Calculated properties

We ran HSE06+D3 on BiInSb₂Se₆ (Cm) and found that its lattice constant a is 19.53 Å, its unit-cell edge length b is 4.017 Å, its length of lattice vector c is 7.047 Å, its calculated density is 6.299 g/cm^3, its average nearest-neighbour interatomic distance is 2.749 Å and its angle β between the conventional lattice vectors a and c is 96.69 deg.